Calculated properties

compound	case	theory	remark	result
a-Al2O3 on a-InGaZnO4	O atom (bonded to 2 Ga at 1.92 to 1.93 Å and 2 Zn at 1.97 to 2.01 Å; 3.5 Å into the amorphous InGaZnO4 from the interface) in a stack	HSE06 ΔSCF	atoms' shifts narrowly missed their lab check; one small model of the interface	O 1s binding energy shift relative to the average inside the amorphous InGaZnO4 1.42 eV
adsorbate-free CoSi2(111) cut to expose an intact Si-Co-Si sandwich layer	surface Si atom (bonded to H, 3 Co and 3 Si; level with the adsorbate-free surface's top heavy atom) beside reacted SiH3(NMe2) (split into C2H8NSi (on Co and Si) and H (on Co and Si)), coverage 0.91 per nm²	PBEsol ΔSCF on r2SCAN+rVV10 geometries	its lab check passed, but had no case like this; other products may be lower	Si 2p3/2 core-level binding energy relative to EF (calibrated against one experimental peak) 99.31 eV; ΔBE(Si 2p3/2) vs. the substrate peak -0.27 eV
Ni at the (11-21)[1-100] symmetric tilt grain boundary in hcp Ru	one solute atom per 0.84 nm²	PBEsol	only its sign in r2SCAN was checked against measurements	effect of solute on work of separation, per solute atom, Rice-Wang (positive = cohesion-enhancing, negative = embrittling), ground-state solute site on either fracture surface -0.52 eV
reaction Ir(EtCp)(chd)* → Ir(chd)* + (EtCp)* on Ir(211)	chd: 1,3-cyclohexadiene	r2SCAN+rVV10//rev-vdW-DF2	the same calculation in rev-vdW-DF2 missed its lab check	activation energy (Ea) relative to the adsorbed reactant state 0.11 eV; TS energy vs. gas-phase reactant -5.58 eV